Simulation summary

| Crystal | Symmetry | Case | Method | Remark | Result |
|---|---|---|---|---|---|
| hexagonal YTa7O19 (yttrium heptatantalate) | P-6c2, no. 188 | +1.5% biaxial strain in the (0001) plane | PET-OMAD-S+D3(BJ) (machine-learned potential) | - | volume 12.3 Å³/atom |
| orthorhombic Sc6 Ta1 Zr1 | Pmm2, no. 25 | - | SOGGA11 | doubtful: it includes the strain energy of another functional's geometry | energy of formation 0.08 eV/atom |
| trigonal ordered Ti0.5Hf0.5Mn2 | P-3m1, no. 164 | - | HSE03 | - | density of states within about 0.4 eV of the Fermi level 0.741 states/eV per atom |
| trigonal Cu1 Ni2 Sc3 | P-3m1, no. 164 | -2.4% biaxial strain in the (0001) plane, other dimensions held | r2SCAN | - | mean distance to the nearest neighbour 2.686 Å; shortest distance from Cu to its first shell of neighbours 2.688 Å; longest distance from Cu to its first shell of neighbours 2.787 Å |
| Pb3CdS2Se2 | R3m | -1.5% biaxial strain in the (11-20) plane | PET-OMAD-S (machine-learned potential) | - | volume 25.1 Å³/atom |
| Ti4PdCu | I422 | - | AM05 | doubtful: it includes the strain energy of another functional's geometry | energy relative to the P4/mmm structure 118.3 meV/atom |
| Hg2GeSiP4 | I-4 | - | SCAN | - | calculated band gap 0.85 eV |
| orthorhombic Cr1 Mn6 Ti5 | Immm, no. 71 | +1.5% uniaxial strain along [010] | PBEsol | - | density of states within about 0.4 eV of the Fermi level 0.949 states/eV per atom; energy relative to the unstrained cell 2.853 meV/atom; uniaxial stress, positive in tension 4.808 GPa |
| ZrHf4Co | P4/mmm | - | SevenNet-l3i5 (machine-learned potential) | without LO-TO splitting | top optical phonon 165 cm-1 |
| Pt2CoAl4 | P4/mmm | - | HSE06 | - | elastic constant C13 122.3 GPa; elastic constant C33 226.9 GPa; elastic constant C44 84.29 GPa; largest spin moment on one atom 1.689 μB; Poisson's ratio (Hill average) 0.302; longitudinal speed of sound in a polycrystal 5.347 km/s |
| tetragonal Ag1 B2 Cu1 Se4 | I-4, no. 82 | +0.5% biaxial strain in the (001) plane | HSE06 | - | strain normal to the (001) plane -0.654 % |
| rhombohedral Ga1 Mn3 Se8 V1 | R3m, no. 160 | -0.5% biaxial strain in the (0001) plane | PBEsol | doubtful | strain normal to the (0001) plane 0.228 % |
| orthorhombic Mn3 Ni4 Pt4 | Immm, no. 71 | -0.75% biaxial strain in the (001) plane | PBEsol | not the ground state | density of states within about 0.4 eV of the Fermi level 1.333 states/eV per atom; spin polarisation near the Fermi level 13.04 %; largest spin moment on one atom 3.118 μB; energy relative to the unstrained cell 1.452 meV/atom; mean in-plane stress, positive in tension -2.519 GPa |
| tetragonal Cd1 Li2 Si1 Te4 | I-42m, no. 121 | - | PBEsol | - | bulk modulus 30 GPa |
| orthorhombic Cd1 F4 H2 | Fddd, no. 70 | - | HSE06 | - | calculated smallest direct gap 7.041 eV; shear modulus (Hill average) 20.24 GPa; Young's modulus (Hill average) 56.12 GPa; Poisson's ratio (Hill average) 0.386; longitudinal speed of sound in a polycrystal 5.052 km/s; transverse speed of sound in a polycrystal 2.174 km/s |
| orthorhombic PtSi (platinum monosilicide) | Pmmn, no. 59 | - | LDA | - | density of states within about 0.4 eV of the Fermi level 0.271 states/eV per atom |
| tetragonal LiAlSe2 (lithium aluminum diselenide) | I-42d, no. 122 | - | r2SCAN | - | hole mass (harmonic mean over directions) 0.589 m_e |
| MgAgHg2Te4 | Ama2 | - | r2SCAN | - | volume 33.9 Å³/atom |
| monoclinic ordered In0.1Ga0.1Al0.8As0.4P0.6 | Pm, no. 6 | -0.75% biaxial strain in the (001) plane | PBEsol | doubtful | mean electron mass 0.34 m_e |
| SiH4 | I-43m | -1.6% biaxial strain in the (111) plane | r²SCAN+D3(BJ) | doubtful: two programs disagree under rVV10 | volume 12.8 Å³/atom |
| LaNiO6Br | P312 | spins up-up-down | PBEsol+SOC | - | largest spin moment on one atom 1.536 μB; largest orbital moment on one atom, in size 0.100 μB; energy relative to the parallel start -25.38 meV per Ni atom |
| tetragonal Cu1 H4 N1 Te4 W1 | I-4, no. 82 | - | MACE-MPA-0+D3(BJ) (machine-learned potential) | - | bulk modulus 30 GPa |
| rhombohedral Ga2 O6 Sn1 Zn1 | R3, no. 146 | - | mBJ | - | onset of strong absorption (10 per μm) 5.228 eV; reflectance at 589 nm 8.495 %; refractive index at 589 nm 1.823; extinction coefficient at 589 nm 0.000; refractive index at 193 nm 2.062; extinction coefficient at 193 nm 0.328 |
| monoclinic ordered MnGe2Se0.5Te2.5 | C2/m, no. 12 | - | HSE06 | not the ground state | net moment 0.83 μB/atom |